Computed values

compound; symmetry; case; theory; result
In2Ga3As5; C2; -3.6% uniaxial strain along [100], other dimensions held; DFT-PBEsol; "mean distance to the nearest neighbour 2.456 Å; shortest distance from Ga to its first shell of neighbours 2.418 Å; longest distance from Ga to its first shell of neighbours 2.443 Å"
Ti4CN3; R-3m; biaxially strained by +1.5% in the (0001) plane; DFT-PBEsol; "density of states within about 0.2 eV of the Fermi level 0.375 states/eV per atom; energy relative to the unstrained cell 7.553 meV/atom; mean in-plane stress, positive in tension 8.515 GPa"
spinel MgGa2O4; Fd-3m; +2% biaxial strain in the (001) plane; DFT-PBE; electron effective mass 0.28 m_e
ordered GaP0.2As0.8; Cm; -; DFT-PBEsol; volume 22 Å³/atom